{"compound": "[VOF3(OH)(H2O)]− in water", "system": "distorted octahedral, singlet", "method": "ωB97M-V/SMD//B3LYP-D4 with no outer waters", "lowest Wiberg bond order from V to F": 0.57, "highest Wiberg bond order from V to F": 0.58, "Wiberg bond order from V to oxo": 2.04, "Wiberg bond order from V to hydroxide": 0.89, "Wiberg bond order from V to water": 0.09}
{"compound": "aqueous [VOF2(OH)(H2O)]⁻", "system": "distorted trigonal bipyramidal, doublet", "method": "ωB97M-V/SMD//B3LYP-D4 with no outer waters", "lowest Wiberg bond order from V to F": 0.50, "highest Wiberg bond order from V to F": 0.51, "Wiberg bond order from V to oxo": 1.85, "Wiberg bond order from V to hydroxide": 0.65, "Wiberg bond order from V to water": 0.26}